Computed values

With B3LYP-D4/C-PCM with no outer waters, we obtain for aqueous [MnF2(H2O)4] (octahedral, sextet) a bond length from Mn to F of 2.009 Å, a shortest bond length from Mn to water of 2.309 Å and a longest bond length from Mn to water of 2.316 Å.
Calculations on [MnF2(OH)(H2O)]- (solvent: water) (distorted tetrahedral, sextet) with B3LYP-D4/C-PCM with no outer waters yield a bond length from Mn to F of 1.988 Å, a bond length from Mn to hydroxide of 1.998 Å and a bond length from Mn to water of 2.244 Å.
Calculations on the aqueous species MnF(H2O)5²⁺ (octahedral, quintet) with B3LYP-D4/C-PCM with no outer waters yield a bond length from Mn to F of 1.760 Å, a shortest bond length from Mn to water of 1.968 Å and a longest bond length from Mn to water of 2.142 Å.
Calculations on [MnF(OH)(H2O)4]⁺ in aqueous solution (octahedral, quintet) with B3LYP-D4/C-PCM with no outer waters yield a bond length from Mn to F of 1.829 Å, a bond length from Mn to hydroxide of 1.818 Å, a shortest bond length from Mn to water of 2.126 Å and a longest bond length from Mn to water of 2.164 Å.